Simulation summary

Ca4HfAs4 in P-43n was studied in r²SCAN, where its crystallographic density D_x equals 4.30 g/cm³, its signed distance to the hull of all other phases (positive above) equals 72 meV per atom and its atomization energy per atom equals 4.20 eV/atom. Within r2SCAN+rVV10, RuO3 in R-3c is found to have a crystallographic density D_x of 5.78 g/cm³, an atomization energy per atom of 4.62 eV/atom and a density of states at the Fermi level of 0.406 per eV per atom.